Computed values

Calculations on Sr$_2$RhGa (11$\bar{2}$0) in R3m (slab thickness = 10.7 Å) with MGGAC yield an electron work function of 2.8 eV.